DFT-PBE run on tetragonal CuHfGe (I4/mmm, no. 139), (001) surface plane, film 20.0 angstroms in thickness finished: E_vac − EF = 3.38 eV
DFT-PBEsol run on monoclinic ZnCd3SSe3 (Cm, no. 8), (010) surface plane, film 6.2 angstroms in thickness finished: surface energy per unit area = 0.33 J/m^2
DFT-PBEsol run on tetragonal W2Ge3 (I4/mmm, no. 139), neutral germanium vacancy (14-fold site), supercell of 25 atoms, under germanium-rich conditions finished: formation energy = 1.86 eV
DFT-PBE run on tetragonal Pd2LaGe2 (I4/mmm, no. 139) finished: average DOS within approximately ±0.4 eV of the Fermi level = 0.595 states/eV per atom